Task: estimate the hybrid DFT (HSE06) result for rhombohedral BaGa₂GeO₆ [R-3, #148] (R-3 chemical order, 67% hetero-pairs).
Answer: volume 13.8 Å³/atom

Q: What does DFT-PBEsol give for monoclinic KLaTi₂O₆ [C2/m, #12]?
A: The volume is 16.7 Å³/atom.